First-principles data

formula; symmetry; functional; remark; E_form [eV atom⁻¹]; expt.
BiInO3; R3c; BEEF-vdW; -; -1.4; -
Zn2ScPd3; P4/mmm; PBEsol; -; -0.7; -
IrRu2; Immm; r2SCAN; -; 0.0; -
AuZn3; Pm-3m; PET-OMat-S (machine-learned potential); -; -0.1; AuZn3 (Pm-3n): formation enthalpy = -93.8 kJ/mol (298 K)
ordered AlTlS0.5Se1.5; P3m1; PBEsol; -; -0.7; -
K2AuCuTe2; C2/m; PET-OMat-S+D3(BJ) (machine-learned potential); -; -0.5; -
Cu2AuIn; P4/mmm; PBEsol; -; -0.1; -
LiK2BiI6; R3; PET-MAD-S 1.6 (machine-learned potential); -; -1.3; -
Ga3AlPBi3; Pmm2; PBEsol; -; 0.0; -
CdHgZn4S6; P3m1; LDA; doubtful: it includes the strain energy of another functional's geometry; -0.7; -
BaScF5; P4/mmm; r2SCAN; -; -4.2; -
KAgSe; P4/nmm; r2SCAN; -; -0.8; -
ordered Hg0.75Cd0.25Se; R3m; PBEsol; -; -0.3; -
B3PAsSb; Imm2; PET-OMat-S (machine-learned potential); -; 0.1; -
ordered Cd0.5Zn0.5Se0.25Te0.75; P3m1; r2SCAN+rVV10; -; -0.5; -
ordered Hf0.5Ti0.5NbN; Pm; r2SCAN; -; -1.2; -
Mg2PbS3; P-3m1; r2SCAN; -; -1.3; -
Sr2SnPbSi; Pm; HSE06; -; -0.4; -
HfMoZrCN2; Cmcm; HSE06; -; -1.0; -
Au5Pt3; P4/mmm; MACE-MPA-0 (machine-learned potential); -; 0.0; -
TiNb2CN2; I4/mmm; MACE-MPA-0 (machine-learned potential); -; -1.0; -
BaAuGa2Al; I-4m2; PET-MAD-S 1.6 (machine-learned potential); -; -0.6; -
LaGe2TaO8; I-4m2; vdW-DF-cx; -; -2.4; -
La2YCd; P4/mmm; r2SCAN+SOC; -; -0.1; -
ordered PtSe0.5S0.5; Fmmm; PBEsol; -; -0.3; -
K2CaPbO4; P2/m; PBEsol; -; -1.7; -
Ca2Mg2AsSe2Cl; Imm2; r2SCAN; -; -1.7; -
LaMo2Si2C; P4/mmm; HSE06; -; -0.5; -
ordered CaZn0.75Hg0.25As; P1; PBEsol; -; -0.8; -
Cu2SnSb; R3m; PBEsol; -; 0.1; -
CdZn4SSe4; R3m; GAM; -; -0.5; -
W2IrPt; I4/mmm; vdW-DF-cx; -; -0.3; -